Relaxed structures from a DFT study of Zr substituting for Al at the (112)[1-10] symmetric tilt grain boundary in θ-CuAl2

They can include metastable forms and reference structures, such as a clean host or a free molecule. Learned potentials proposed many of the starting structures, and made any amorphous part.

A periodic cell (Al91Cu46Zr), relaxed in r2SCAN with the first 26 atoms held:
138
Lattice="8.4873 4.8752 0 0 9.7504 0 0 0 24.1337" pbc="T T T"
Cu 2.206 10.492 0.028
Al 5.259 6.214 0.235
Cu 5.397 8.657 0.212
Al 5.373 11.349 0.301
Al 1.018 3.475 0.866
Al 1.043 8.431 1.056
Cu 7.33 7.245 1.544
Cu 3.241 7.186 1.645
Cu 7.439 12.091 1.563
Cu 3.236 2.311 1.651
Al 3.938 4.649 1.85
Al 6.684 4.675 1.794
Al 3.839 9.618 1.832
Al 6.823 9.653 1.849
Cu 1.075 7.252 22.241
Cu 5.279 7.357 22.188
Al 4.603 9.841 22.171
Cu 5.276 12.266 22.185
Cu 1.073 2.346 22.286
Al 7.438 8.477 22.813
Al 7.352 13.242 23.09
Al 3.236 3.047 23.456
Al 3.141 7.976 23.458
Al 8.261 5.855 23.911
Al 8.46 10.733 23.936
Cu 2.489 5.522 24.067
Al 1.079 1.111 2.406
Al 1.126 5.881 2.394
Al 5.32 7.278 3.091
Al 5.341 12.116 3.078
Cu 7.448 6.024 3.742
Al 2.411 3.522 3.821
Cu 3.221 5.989 3.817
Al 2.43 8.392 3.819
Al 8.24 8.41 3.787
Cu 3.21 10.884 3.833
Cu 7.483 10.915 3.804
Al 8.246 13.315 3.771
Al 5.343 4.72 4.458
Al 5.337 9.598 4.463
Al 1.081 1.199 5.223
Al 1.106 6.07 5.227
Al 3.979 2.348 5.905
Cu 3.213 4.776 5.899
Cu 7.461 4.821 5.855
Al 3.995 7.222 5.889
Al 6.708 7.25 5.863
Cu 3.216 9.661 5.89
Cu 7.455 9.689 5.87
Al 6.682 12.14 5.867
Al 1.077 3.539 6.538
Al 1.091 8.418 6.517
Al 5.329 4.867 7.274
Al 5.337 9.739 7.304
Al 8.257 10.992 7.901
Cu 7.46 13.356 7.948
Cu 3.191 3.576 7.988
Al 2.433 6.037 7.977
Al 8.244 6.097 7.954
Cu 3.222 8.442 7.969
Cu 7.452 8.497 7.959
Al 2.429 10.906 7.975
Al 5.329 7.193 8.619
Al 5.325 12.099 8.616
Al 1.066 3.611 9.338
Al 1.098 8.677 9.292
Al 6.65 4.926 9.829
Al 6.817 9.896 9.903
Al 3.995 9.667 9.961
Cu 3.184 2.304 10.113
Al 3.775 4.758 10.079
Cu 3.167 7.249 10.111
Cu 7.372 7.302 10.144
Cu 7.401 12.302 10.222
Al 0.997 6.056 10.616
Al 1.107 1.388 11.1
Al 5.309 6.525 11.441
Al 5.191 11.622 11.389
Cu 5.816 8.976 11.839
Al 0.299 8.731 11.865
Al 8.413 8.683 11.891
Cu 6.354 4.134 12.151
Cu 2.97 5.937 12.217
Al 3.302 8.381 12.319
Al 3.029 3.285 12.357
Zr 7.492 11.142 12.921
Al 7.44 6.193 13.152
Cu 1.054 2.491 13.654
Cu 5.28 7.448 13.742
Cu 1.315 7.488 13.69
Cu 5.146 12.416 13.729
Al 4.703 9.994 13.847
Al 1.541 4.969 13.862
Al 4.552 5.061 13.895
Al 1.943 9.981 13.899
Al 7.394 8.69 14.481
Al 7.406 13.569 14.521
Al 3.131 2.535 15.157
Al 3.232 7.39 15.237
Al 0.252 1.308 15.84
Al 0.266 6.267 15.824
Cu 1.088 8.651 15.849
Al 6.097 11.165 15.842
Cu 1.026 3.698 15.881
Cu 5.244 3.789 15.913
Al 6.043 6.236 15.897
Cu 5.289 8.661 15.897
Al 3.122 5.04 16.543
Al 3.182 9.941 16.564
Al 7.394 8.543 17.292
Al 7.397 13.474 17.296
Al 1.802 2.493 17.948
Cu 1.013 4.949 17.921
Al 1.79 7.381 17.938
Cu 1.034 9.816 17.943
Cu 5.251 4.965 17.989
Al 4.503 7.415 17.968
Cu 5.296 9.86 17.968
Al 4.498 12.278 17.968
Al 7.391 6.214 18.59
Al 7.401 11.103 18.579
Al 3.132 4.864 19.374
Al 3.156 9.747 19.369
Cu 1.013 1.257 20.022
Al 0.206 3.634 19.986
Cu 1.009 6.132 20.01
Al 0.221 8.517 20
Al 6.04 3.699 20.057
Cu 5.261 6.17 20.053
Al 6.039 8.583 20.069
Cu 5.274 11.03 20.067
Al 3.133 2.518 20.693
Al 3.136 7.408 20.687
Al 7.385 5.937 21.38
Al 7.402 10.921 21.398
Al 1.729 4.752 21.906
Al 1.761 9.663 21.924
Al 4.536 4.934 22.077

A periodic cell (Al91Cu46Zr), relaxed in r2SCAN with the first 26 atoms held:
138
Lattice="8.4873 4.8752 0 0 9.7504 0 0 0 24.1337" pbc="T T T"
Cu 2.206 10.492 0.028
Al 5.259 6.214 0.235
Cu 5.397 8.657 0.212
Al 5.373 11.349 0.301
Al 1.018 3.475 0.866
Al 1.043 8.431 1.056
Cu 7.33 7.245 1.544
Cu 3.241 7.186 1.645
Cu 7.439 12.091 1.563
Cu 3.236 2.311 1.651
Al 3.938 4.649 1.85
Al 6.684 4.675 1.794
Al 3.839 9.618 1.832
Al 6.823 9.653 1.849
Cu 1.075 7.252 22.241
Cu 5.279 7.357 22.188
Al 4.603 9.841 22.171
Cu 5.276 12.266 22.185
Cu 1.073 2.346 22.286
Al 7.438 8.477 22.813
Al 7.352 13.242 23.09
Al 3.236 3.047 23.456
Al 3.141 7.976 23.458
Al 8.261 5.855 23.911
Al 8.46 10.733 23.936
Cu 2.489 5.522 24.067
Al 1.084 1.111 2.409
Al 1.125 5.882 2.396
Al 5.321 7.279 3.092
Al 5.345 12.112 3.079
Al 2.417 3.518 3.819
Cu 3.224 5.991 3.816
Cu 7.45 6.025 3.75
Al 2.436 8.391 3.822
Al 8.245 8.415 3.787
Cu 3.217 10.879 3.833
Cu 7.49 10.91 3.801
Al 8.249 13.309 3.771
Al 5.345 4.717 4.461
Al 5.352 9.598 4.466
Al 1.094 1.197 5.221
Al 1.11 6.067 5.232
Al 4.009 2.346 5.891
Cu 3.226 4.771 5.895
Cu 7.469 4.816 5.852
Al 3.995 7.216 5.894
Al 6.707 7.252 5.873
Cu 3.225 9.661 5.892
Cu 7.47 9.69 5.884
Al 6.711 12.133 5.877
Al 1.101 3.533 6.522
Al 1.088 8.414 6.523
Al 5.354 4.858 7.295
Al 5.339 9.741 7.295
Al 8.255 6.098 7.934
Cu 3.246 3.568 7.989
Al 2.456 6.009 7.981
Cu 3.208 8.435 7.956
Cu 7.474 8.467 7.963
Al 2.442 10.915 7.973
Al 8.263 10.982 7.954
Cu 7.465 13.386 7.967
Al 5.351 7.204 8.603
Al 5.359 12.076 8.628
Al 1.116 3.646 9.286
Al 1.101 8.635 9.303
Al 6.72 9.81 9.852
Al 6.799 4.986 9.956
Al 3.859 9.647 9.993
Cu 3.22 2.324 10.122
Al 3.988 4.737 10.052
Cu 3.213 7.218 10.086
Cu 7.429 7.387 10.231
Cu 7.401 12.203 10.182
Al 1.043 6.115 10.617
Al 1.141 1.27 10.853
Al 5.258 6.751 11.361
Al 5.224 11.399 11.435
Al 0.259 3.895 11.879
Al 0.202 8.716 11.854
Cu 6.217 3.896 12.006
Cu 6.27 9.039 12.142
Cu 3.041 5.896 12.185
Al 3.088 8.368 12.296
Al 3.21 3.291 12.373
Al 7.517 11.169 12.878
Zr 7.519 6.271 12.951
Cu 1.163 7.343 13.647
Cu 5.147 7.521 13.726
Cu 5.252 12.263 13.747
Cu 1.218 2.67 13.751
Al 4.805 5.039 13.764
Al 1.698 9.978 13.81
Al 4.474 9.959 13.89
Al 1.914 5.027 14.072
Al 7.413 13.498 14.421
Al 7.39 8.796 14.5
Al 3.203 2.531 15.203
Al 3.151 7.384 15.206
Al 0.243 1.371 15.822
Al 6.07 6.273 15.82
Cu 1.03 8.6 15.82
Cu 1.03 3.764 15.93
Cu 5.281 3.767 15.876
Al 0.229 6.217 15.857
Cu 5.237 8.668 15.902
Al 6.041 11.099 15.886
Al 3.114 9.916 16.54
Al 3.179 5.053 16.592
Al 7.368 8.605 17.312
Al 7.395 13.41 17.263
Cu 5.294 4.968 17.947
Al 1.781 7.381 17.941
Cu 0.999 9.817 17.901
Al 1.792 2.497 17.956
Cu 1.03 4.953 17.973
Al 4.497 7.399 17.96
Cu 5.244 9.85 17.991
Al 4.497 12.285 17.958
Al 7.393 6.226 18.566
Al 7.384 11.091 18.601
Al 3.158 4.869 19.388
Al 3.119 9.741 19.355
Cu 1.002 1.25 20.011
Al 0.203 3.632 20.002
Al 6.045 3.694 20.048
Cu 1.01 6.139 20.028
Cu 5.272 6.165 20.041
Al 0.215 8.518 19.995
Al 6.028 8.584 20.065
Cu 5.255 11.031 20.071
Al 3.13 2.516 20.692
Al 3.137 7.407 20.684
Al 7.386 5.931 21.374
Al 7.393 10.929 21.404
Al 1.727 4.754 21.916
Al 1.761 9.661 21.918
Al 4.543 4.93 22.069

A periodic cell (Al91Cu46Zr), relaxed in r2SCAN with the first 26 atoms held:
138
Lattice="8.4873 4.8752 0 0 9.7504 0 0 0 24.1337" pbc="T T T"
Cu 2.206 10.492 0.028
Al 5.259 6.214 0.235
Cu 5.397 8.657 0.212
Al 5.373 11.349 0.301
Al 1.018 3.475 0.866
Al 1.043 8.431 1.056
Cu 7.33 7.245 1.544
Cu 3.241 7.186 1.645
Cu 7.439 12.091 1.563
Cu 3.236 2.311 1.651
Al 3.938 4.649 1.85
Al 6.684 4.675 1.794
Al 3.839 9.618 1.832
Al 6.823 9.653 1.849
Cu 1.075 7.252 22.241
Cu 5.279 7.357 22.188
Al 4.603 9.841 22.171
Cu 5.276 12.266 22.185
Cu 1.073 2.346 22.286
Al 7.438 8.477 22.813
Al 7.352 13.242 23.09
Al 3.236 3.047 23.456
Al 3.141 7.976 23.458
Al 8.261 5.855 23.911
Al 8.46 10.733 23.936
Cu 2.489 5.522 24.067
Al 1.1 1.101 2.4
Al 1.146 5.88 2.401
Al 5.33 7.287 3.079
Al 5.363 12.126 3.068
Cu 7.469 6.037 3.726
Al 2.445 3.532 3.834
Cu 3.243 5.998 3.812
Al 2.455 8.4 3.833
Al 8.273 8.422 3.769
Cu 3.252 10.895 3.818
Cu 7.525 10.926 3.794
Al 8.28 13.324 3.759
Al 5.367 4.739 4.445
Al 5.404 9.616 4.438
Al 1.129 1.193 5.178
Al 1.151 6.137 5.258
Cu 7.494 4.814 5.808
Al 6.762 7.27 5.84
Al 4.043 2.38 5.875
Cu 3.257 4.813 5.913
Al 4.067 7.23 5.87
Cu 3.308 9.663 5.853
Cu 7.53 9.713 5.861
Al 6.732 12.144 5.865
Al 1.161 3.55 6.523
Al 1.163 8.486 6.628
Al 5.384 4.865 7.282
Al 5.432 9.762 7.281
Al 8.347 6.104 7.819
Cu 3.363 8.457 7.937
Cu 7.577 8.516 7.93
Al 2.554 10.946 7.865
Cu 7.492 13.38 7.92
Cu 3.248 3.613 8.014
Al 2.504 6.102 8.002
Al 8.333 11.05 7.961
Al 5.47 7.227 8.57
Al 5.365 12.117 8.62
Al 1.146 3.865 9.385
Zr 1.224 9.11 9.591
Al 6.782 4.961 9.851
Al 6.801 9.857 9.853
Al 4.091 9.693 9.981
Cu 3.111 2.271 10.112
Al 3.986 4.773 10.085
Cu 3.315 7.234 10.082
Cu 7.629 7.287 10.052
Cu 7.428 12.272 10.164
Al 1.074 6.281 10.908
Al 5.463 6.901 11.292
Al 1.107 1.533 11.409
Al 5.27 11.724 11.359
Al 8.348 8.815 11.879
Cu 5.829 9.304 12.026
Al 8.32 13.692 12.011
Cu 5.768 4.439 12.058
Cu 3.256 5.962 12.248
Al 2.932 8.451 12.208
Al 3.108 3.33 12.372
Al 7.335 11.139 13.091
Al 7.279 6.225 13.313
Cu 0.945 2.593 13.659
Cu 0.969 7.448 13.687
Cu 5.098 7.478 13.665
Cu 5.155 12.378 13.743
Al 1.55 5.058 13.811
Al 1.664 9.969 13.949
Al 4.368 10.017 13.912
Al 4.418 5.053 14.125
Al 7.243 8.759 14.482
Al 7.282 13.538 14.555
Al 3.066 2.536 15.17
Al 3.052 7.367 15.152
Cu 0.944 3.745 15.848
Al 0.168 1.348 15.921
Al 0.171 6.209 15.866
Al 5.988 6.27 15.938
Cu 0.943 8.609 15.88
Cu 5.152 8.648 15.872
Al 5.974 11.1 15.885
Cu 5.208 3.734 15.968
Al 3.067 5.05 16.578
Al 3.064 9.926 16.55
Al 7.308 8.557 17.284
Al 7.332 13.415 17.352
Al 1.735 2.493 17.946
Cu 0.959 4.923 17.938
Cu 5.211 4.963 18
Al 1.723 7.362 17.952
Al 4.422 7.398 17.986
Cu 0.967 9.803 17.956
Cu 5.202 9.83 17.98
Al 4.428 12.261 18.005
Al 7.347 6.216 18.613
Al 7.342 11.064 18.61
Al 3.1 4.863 19.39
Al 3.096 9.74 19.376
Cu 0.977 1.252 20.033
Al 0.172 3.622 20.006
Cu 0.975 6.118 20.02
Al 0.192 8.506 20.032
Al 6.017 3.69 20.063
Cu 5.233 6.161 20.067
Al 5.999 8.572 20.06
Cu 5.235 11.017 20.073
Al 3.114 2.51 20.699
Al 3.111 7.397 20.69
Al 7.363 5.933 21.395
Al 7.378 10.929 21.41
Al 1.714 4.749 21.914
Al 1.76 9.66 21.924
Al 4.53 4.931 22.087

A periodic cell (Al91Cu46Zr), relaxed in r2SCAN with the first 26 atoms held:
138
Lattice="8.4873 4.8752 0 0 9.7504 0 0 0 24.1337" pbc="T T T"
Cu 2.206 10.492 0.028
Al 5.259 6.214 0.235
Cu 5.397 8.657 0.212
Al 5.373 11.349 0.301
Al 1.018 3.475 0.866
Al 1.043 8.431 1.056
Cu 7.33 7.245 1.544
Cu 3.241 7.186 1.645
Cu 7.439 12.091 1.563
Cu 3.236 2.311 1.651
Al 3.938 4.649 1.85
Al 6.684 4.675 1.794
Al 3.839 9.618 1.832
Al 6.823 9.653 1.849
Cu 1.075 7.252 22.241
Cu 5.279 7.357 22.188
Al 4.603 9.841 22.171
Cu 5.276 12.266 22.185
Cu 1.073 2.346 22.286
Al 7.438 8.477 22.813
Al 7.352 13.242 23.09
Al 3.236 3.047 23.456
Al 3.141 7.976 23.458
Al 8.261 5.855 23.911
Al 8.46 10.733 23.936
Cu 2.489 5.522 24.067
Al 1.1 1.106 2.421
Al 1.143 5.875 2.387
Al 5.338 7.293 3.082
Al 5.354 12.115 3.071
Cu 7.478 6.04 3.747
Al 2.435 3.519 3.827
Cu 3.257 6.003 3.797
Al 2.458 8.398 3.833
Al 8.271 8.425 3.784
Cu 3.234 10.878 3.835
Cu 7.512 10.924 3.788
Al 8.271 13.326 3.761
Al 5.403 4.731 4.431
Al 5.373 9.614 4.459
Al 1.149 6.061 5.193
Al 1.129 1.265 5.255
Cu 3.305 4.764 5.843
Cu 7.494 9.694 5.846
Al 4.075 2.343 5.868
Cu 7.528 4.848 5.853
Al 4.04 7.236 5.872
Al 6.742 7.279 5.88
Cu 3.254 9.677 5.913
Al 6.767 12.151 5.863
Al 1.151 8.422 6.528
Al 1.152 3.607 6.648
Al 5.427 4.873 7.263
Al 5.379 9.732 7.304
Cu 3.351 3.556 7.934
Al 2.553 6.029 7.858
Al 8.34 6.207 7.948
Al 8.365 11.006 7.87
Cu 7.568 13.4 7.941
Cu 3.248 8.45 7.999
Cu 7.497 8.541 7.967
Al 2.504 10.946 7.989
Al 5.359 7.227 8.625
Al 5.443 12.084 8.58
Al 1.129 8.748 9.376
Zr 1.266 4.196 9.663
Al 4.154 4.703 9.937
Al 6.837 5.064 9.852
Al 6.874 9.942 9.906
Cu 3.289 2.272 10.07
Cu 3.064 7.13 10.08
Al 3.967 9.609 10.065
Cu 7.372 7.453 10.197
Cu 7.394 12.387 10.185
Al 1.066 1.462 10.916
Al 0.824 6.454 11.319
Al 5.262 6.703 11.396
Al 5.296 11.6 11.38
Al 0.037 8.939 11.896
Cu 5.719 9.132 11.923
Cu 6.016 4.268 12.008
Cu 3.035 5.615 11.974
Al 8.269 8.794 12.057
Al 2.983 3.151 12.323
Al 3.096 8.195 12.363
Al 7.309 6.252 13.17
Al 7.255 11.071 13.299
Cu 0.941 2.56 13.714
Cu 0.95 7.451 13.664
Cu 5.144 12.36 13.704
Cu 5.159 7.51 13.763
Al 1.705 9.974 13.838
Al 1.665 5.04 13.924
Al 4.479 5.087 13.895
Al 4.407 9.984 13.912
Al 7.272 13.604 14.482
Al 7.29 8.68 14.587
Al 3.059 2.525 15.139
Al 3.064 7.41 15.195
Cu 0.941 8.628 15.835
Al 0.169 1.328 15.864
Cu 0.949 3.736 15.899
Cu 5.175 3.768 15.887
Al 0.176 6.223 15.901
Al 5.96 6.252 15.888
Cu 5.177 8.666 15.925
Al 5.965 11.123 15.896
Al 3.071 5.06 16.524
Al 3.062 9.933 16.544
Al 7.319 8.554 17.349
Al 7.314 13.427 17.288
Al 1.721 7.38 17.937
Cu 0.952 9.808 17.932
Al 1.738 2.483 17.952
Cu 0.976 4.934 17.955
Cu 5.199 4.963 17.964
Al 4.426 7.404 17.986
Cu 5.208 9.854 17.992
Al 4.424 12.28 17.982
Al 7.34 6.202 18.601
Al 7.349 11.089 18.611
Al 3.102 4.864 19.381
Al 3.088 9.744 19.364
Cu 0.972 1.248 20.026
Al 0.178 3.626 20.013
Al 6.006 3.695 20.044
Cu 0.979 6.132 20.023
Al 0.185 8.51 20.016
Cu 5.231 6.16 20.051
Al 6.004 8.577 20.067
Cu 5.232 11.026 20.075
Al 3.108 2.512 20.696
Al 3.117 7.402 20.689
Al 7.359 5.94 21.387
Al 7.38 10.925 21.412
Al 1.723 4.753 21.911
Al 1.752 9.659 21.921
Al 4.527 4.933 22.081

A periodic cell (Al91Cu46Zr), relaxed in r2SCAN with the first 26 atoms held:
138
Lattice="8.4873 4.8752 0 0 9.7504 0 0 0 24.1337" pbc="T T T"
Cu 2.206 10.492 0.028
Al 5.259 6.214 0.235
Cu 5.397 8.657 0.212
Al 5.373 11.349 0.301
Al 1.018 3.475 0.866
Al 1.043 8.431 1.056
Cu 7.33 7.245 1.544
Cu 3.241 7.186 1.645
Cu 7.439 12.091 1.563
Cu 3.236 2.311 1.651
Al 3.938 4.649 1.85
Al 6.684 4.675 1.794
Al 3.839 9.618 1.832
Al 6.823 9.653 1.849
Cu 1.075 7.252 22.241
Cu 5.279 7.357 22.188
Al 4.603 9.841 22.171
Cu 5.276 12.266 22.185
Cu 1.073 2.346 22.286
Al 7.438 8.477 22.813
Al 7.352 13.242 23.09
Al 3.236 3.047 23.456
Al 3.141 7.976 23.458
Al 8.261 5.855 23.911
Al 8.46 10.733 23.936
Cu 2.489 5.522 24.067
Al 1.093 1.105 2.415
Al 1.131 5.882 2.388
Al 5.328 7.296 3.089
Al 5.348 12.134 3.075
Al 2.429 3.535 3.825
Cu 3.234 6.012 3.806
Cu 7.465 6.044 3.751
Al 2.443 8.414 3.832
Al 8.26 8.431 3.78
Cu 3.23 10.896 3.842
Cu 7.494 10.94 3.798
Al 8.267 13.34 3.772
Al 5.378 4.739 4.454
Al 5.352 9.613 4.466
Al 1.112 1.242 5.237
Al 1.127 6.108 5.228
Al 4.018 2.383 5.895
Cu 3.255 4.819 5.876
Cu 7.513 4.858 5.865
Al 4.015 7.252 5.886
Al 6.73 7.281 5.87
Cu 3.227 9.702 5.92
Cu 7.481 9.723 5.85
Al 6.729 12.177 5.881
Al 1.127 3.604 6.533
Al 1.115 8.437 6.557
Al 5.405 4.924 7.268
Al 5.354 9.769 7.285
Cu 7.493 8.539 7.928
Al 8.273 11.014 7.944
Cu 3.295 3.661 7.963
Al 2.455 6.058 7.971
Al 8.329 6.166 7.978
Cu 3.244 8.451 7.963
Al 2.491 10.971 8.021
Cu 7.502 13.416 7.964
Al 5.382 7.241 8.607
Al 5.427 12.128 8.57
Al 1.149 3.73 9.329
Al 1.125 8.576 9.376
Al 6.727 9.852 9.843
Cu 3.399 2.48 10.049
Al 4.104 4.842 10.023
Al 6.993 5.017 9.984
Al 3.945 9.69 9.977
Cu 3.242 7.202 10.075
Cu 7.422 7.434 10.146
Cu 7.401 12.221 10.178
Al 1.058 6.166 10.821
Zr 1.312 1.252 11.021
Al 5.347 6.783 11.352
Al 5.277 11.502 11.425
Al 0.098 3.873 11.832
Al 0.039 8.667 11.917
Cu 5.973 4.142 11.975
Cu 6.076 9.134 12.07
Al 2.984 8.495 12.182
Al 3.155 3.334 12.335
Cu 3.132 6.043 12.296
Al 7.459 6.174 12.989
Al 7.449 11.1 13.058
Cu 1.049 2.553 13.642
Cu 1.086 7.364 13.668
Cu 5.212 7.435 13.684
Cu 5.224 12.309 13.742
Al 1.653 4.991 13.899
Al 4.607 5.023 13.938
Al 1.69 9.956 13.867
Al 4.478 9.952 13.897
Al 7.332 8.66 14.46
Al 7.33 13.567 14.479
Al 3.131 2.497 15.148
Al 3.128 7.352 15.122
Al 0.208 6.188 15.848
Cu 0.988 8.595 15.819
Al 0.2 1.311 15.869
Cu 0.988 3.69 15.85
Cu 5.242 3.744 15.915
Al 6.023 6.229 15.904
Cu 5.221 8.61 15.873
Al 6.03 11.081 15.873
Al 3.118 5.031 16.542
Al 3.107 9.885 16.515
Al 7.346 8.536 17.28
Al 7.365 13.406 17.296
Al 1.768 2.466 17.934
Cu 0.996 4.909 17.919
Al 1.755 7.344 17.925
Cu 1 9.779 17.919
Cu 5.239 4.937 17.986
Al 4.461 7.373 17.969
Cu 5.234 9.814 17.965
Al 4.474 12.251 17.967
Al 7.37 6.188 18.589
Al 7.369 11.055 18.586
Al 3.12 4.853 19.37
Al 3.12 9.717 19.356
Cu 0.996 1.233 20.012
Al 0.195 3.613 19.991
Cu 0.994 6.107 20.012
Al 0.212 8.491 20.002
Al 6.037 3.679 20.054
Cu 5.252 6.149 20.057
Al 6.018 8.563 20.061
Cu 5.252 11.009 20.062
Al 3.124 2.497 20.687
Al 3.124 7.386 20.687
Al 7.378 5.937 21.38
Al 7.392 10.928 21.397
Al 1.725 4.747 21.907
Al 1.761 9.656 21.92
Al 4.547 4.927 22.084

A periodic cell (Al91Cu46Zr), relaxed in r2SCAN with the first 26 atoms held:
138
Lattice="8.4873 4.8752 0 0 9.7504 0 0 0 24.1337" pbc="T T T"
Cu 2.206 10.492 0.028
Al 5.259 6.214 0.235
Cu 5.397 8.657 0.212
Al 5.373 11.349 0.301
Al 1.018 3.475 0.866
Al 1.043 8.431 1.056
Cu 7.33 7.245 1.544
Cu 3.241 7.186 1.645
Cu 7.439 12.091 1.563
Cu 3.236 2.311 1.651
Al 3.938 4.649 1.85
Al 6.684 4.675 1.794
Al 3.839 9.618 1.832
Al 6.823 9.653 1.849
Cu 1.075 7.252 22.241
Cu 5.279 7.357 22.188
Al 4.603 9.841 22.171
Cu 5.276 12.266 22.185
Cu 1.073 2.346 22.286
Al 7.438 8.477 22.813
Al 7.352 13.242 23.09
Al 3.236 3.047 23.456
Al 3.141 7.976 23.458
Al 8.261 5.855 23.911
Al 8.46 10.733 23.936
Cu 2.489 5.522 24.067
Al 1.09 1.109 2.4
Al 1.134 5.88 2.386
Al 5.325 7.293 3.08
Al 5.347 12.124 3.07
Cu 7.459 6.036 3.733
Al 2.424 3.533 3.818
Cu 3.235 6.003 3.809
Al 2.443 8.403 3.822
Al 8.258 8.423 3.768
Cu 3.225 10.895 3.829
Cu 7.496 10.929 3.787
Al 8.263 13.322 3.758
Al 5.357 4.729 4.448
Al 5.355 9.613 4.449
Al 1.101 1.211 5.207
Al 1.12 6.09 5.207
Cu 7.482 4.835 5.827
Al 6.717 7.267 5.837
Cu 7.478 9.704 5.841
Al 4.012 2.373 5.886
Cu 3.234 4.805 5.891
Al 4.007 7.247 5.884
Cu 3.239 9.687 5.889
Al 6.715 12.152 5.854
Al 1.11 3.56 6.499
Al 1.113 8.431 6.506
Al 5.366 4.888 7.258
Al 5.362 9.77 7.276
Al 8.271 6.109 7.912
Cu 7.493 8.498 7.906
Al 8.293 11.002 7.885
Cu 7.492 13.377 7.925
Cu 3.226 3.615 7.972
Al 2.463 6.066 7.97
Cu 3.241 8.48 7.967
Al 2.45 10.946 7.96
Al 5.363 7.221 8.58
Al 5.364 12.128 8.585
Al 1.09 3.67 9.304
Al 1.118 8.691 9.283
Al 6.706 4.944 9.819
Al 6.745 9.87 9.778
Al 3.959 9.702 9.987
Cu 3.227 2.365 10.072
Al 3.881 4.789 10.07
Cu 3.228 7.262 10.086
Cu 7.425 7.338 10.11
Cu 7.442 12.267 10.204
Al 1.104 6.129 10.648
Al 1.174 1.39 10.989
Al 5.232 11.612 11.336
Al 5.349 6.628 11.358
Al 0.007 3.893 11.809
Al 0.278 8.8 11.812
Cu 5.895 9.113 11.897
Cu 6.333 4.122 12.09
Al 3.127 3.286 12.333
Cu 3.096 6 12.294
Al 3.164 8.434 12.255
Al 7.528 11.261 12.678
Al 7.45 6.236 13.08
Cu 1.108 2.534 13.575
Cu 1.144 7.409 13.613
Cu 5.112 7.423 13.659
Cu 5.299 12.281 13.69
Al 1.634 4.978 13.893
Al 4.661 4.984 13.87
Al 1.809 9.967 13.868
Al 4.526 9.957 13.913
Zr 7.331 8.908 14.412
Al 7.408 13.552 14.432
Al 3.192 2.503 15.098
Al 3.098 7.316 15.17
Al 0.217 1.386 15.793
Al 6.016 6.293 15.849
Cu 0.981 8.606 15.8
Cu 1.107 3.698 15.903
Cu 5.313 3.734 15.874
Al 0.231 6.185 15.9
Cu 5.124 8.612 15.935
Al 6.042 11.069 15.941
Al 3.163 4.994 16.54
Al 3.093 9.908 16.545
Al 7.363 8.559 17.303
Al 7.387 13.385 17.29
Cu 5.272 4.952 17.944
Al 1.729 7.361 17.942
Cu 0.981 9.813 17.895
Al 1.815 2.467 17.96
Cu 1.039 4.908 17.971
Al 4.43 7.371 17.988
Cu 5.22 9.818 18.014
Al 4.508 12.261 17.974
Al 7.377 6.224 18.587
Al 7.38 11.047 18.638
Al 3.15 4.868 19.386
Al 3.104 9.746 19.375
Cu 0.996 1.236 20.019
Al 0.196 3.614 19.991
Al 6.03 3.685 20.049
Cu 1.007 6.123 20.033
Al 0.213 8.506 20
Cu 5.257 6.147 20.052
Al 6.026 8.565 20.063
Cu 5.247 11.021 20.085
Al 3.121 2.507 20.694
Al 3.132 7.395 20.689
Al 7.38 5.943 21.372
Al 7.391 10.922 21.408
Al 1.719 4.745 21.917
Al 1.757 9.657 21.923
Al 4.534 4.929 22.075
